Simulation summary

revTPSS gives Tl2HgBiF6 in Fm-3m, #225 (remark: doubtful: it includes the strain energy of another functional's geometry) an enthalpy of formation of -1.70 eV atom⁻¹.
revPBE+D3(BJ) predicts that AuAg3 in P63/mmc, #194 has a density of states within about 0.2 eV of the Fermi energy of 0.295 states/eV per atom.
MS2 gives GaP in I-4m2 a density of states within about 0.2 eV of the Fermi energy of 0.317 states/eV per atom, a mean Fermi speed of 12.26 10⁵ m/s and a ΔE relative to the ZB phase of 490.2 meV/atom.
revPBE predicts that MnFe2Ni9 in P4/mmm, #123 (+3% biaxial strain in the (110) plane) has a magnetic moment per atom of 1.22 μB/atom.